Calculated properties

hybrid DFT (HSE06) gives a missing B atom in BN (F-43m, #216) (charge 0, spin 3/2, about Td symmetry, nucleus: B with 4 N at 1.52 to 1.58 Å, 1.52 Å from the atom with the most spin, mean of 12 alike) (remark: in a test radical the isotropic part was over 25% off the all-electron value) an isotropic ¹¹B hyperfine coupling a of -5.70 MHz and an axial ¹¹B hyperfine coupling b (A∥ = a + 2b) of 1.00 MHz.
DD-PBE0 on HSE06 geometries gives interstitial B in 4H-SiC (4H polytype, charge 0, spin 1/2, about Cs symmetry, nucleus: B with 1 C at 1.39 Å and 2 Si at 1.87 to 1.90 Å, part of the defect, 1.39 Å from the atom with the most spin) (remark: this charge is never the stable one) an isotropic ¹¹B hyperfine coupling a of -18.7 MHz, an axial ¹¹B hyperfine coupling b (A∥ = a + 2b) of 7.21 MHz, a quadrupole coupling eQVzz/h of ¹¹B of 5.35 MHz and a net spin on the atom (in its Voronoi cell) of 0.073 electrons.